Co4Cu (Immm), (001) surface, 18.2 Å film by DFT-LDA -> magnetization M 1.3 Bohr magnetons per atom
Mo₃Al₃Si₂Ge (C2, No. 5) by LAK -> computed band-gap energy 0.0 eV
WMoGeSi3 (Amm2), (010) surface, 4.6 Å film by r²SCAN -> near-Fermi-level density of states (DOS, window half-width ≈ 0.2 eV) 0.605 states/eV per atom
Cr3PtSe8, sheet by r²SCAN -> near-Fermi-level density of states (DOS, window half-width ≈ 0.4 eV) 0.500 states/eV per atom, DOS spin polarization near E_F 51.96 %, maximum local spin moment 2.697 Bohr magnetons
monoclinic InGaO3 (C2/m), (001) surface, 11.8 Å film by GGA-PBE -> electron affinity 6.0 eV
Heusler LiPd₂Ge(110) (Fm3̄m, No. 225), film thickness 4.2 Å by DFT-LDA (remark: doubtful: it includes the strain energy of another functional's geometry) -> surface energy 1.1 J m⁻²
MoVS₄ (P6̄m2, No. 187), neutral Vac_V center, 24-atom simulation cell by GGA-PBEsol -> near-Fermi-level density of states (DOS, window half-width ≈ 0.4 eV) 0.299 states/eV per atom, net spin magnetisation per cell 0.000 Bohr magnetons, maximum local spin moment 0.000 Bohr magnetons
L11 NiCu (R-3m), (11-20) surface, 6.2 Å film by RPBE -> computed band-gap energy 0.0 eV
theta-tantalum nitride(112̄0) (P6̄m2, No. 187), film thickness 4.4 Å by GGA-PBE (remark: doubtful: it includes the strain energy of another functional's geometry) -> surface energy 3.2 J m⁻²
rock salt cesium fluoride(110), film thickness 4.3 Å by GGA-PBEsol -> average nearest-neighbor distance ⟨d_NN⟩ 2.720 angstrom, extent of the slab's atomic coordinates along the surface normal 2.085 angstrom, minimum interatomic distance 2.720 angstrom
HfZrSe4 (C2/m), sheet, 2 layers by PBE+D3(BJ) -> electron affinity 5.1 eV
Ge₂Si(100) (Pmn2₁, No. 31), hydrogen-terminated film, 7.8 Å thick by HSE -> valence band maximum below the vacuum level 4.9 eV